Simulation summary

We ran PBEsol on HSE06 geometries on Y substituting for Al neighboring Mg substituting for Al in 2H-AlN (charge 0, spin 1/2, about Cs symmetry, nucleus: N with 4 Al at 1.85 to 1.91 Å, 2.8 Å from the atom with the most spin, mean of 2 alike) and found that its isotropic ¹⁴N hyperfine coupling a is 0.98 MHz, its axial ¹⁴N hyperfine coupling b (A∥ = a + 2b) is 2.54 MHz, its quadrupole coupling eQVzz/h of ¹⁴N is 0.16 MHz and its net spin on the atom (in its Voronoi cell) is 0.047 electrons.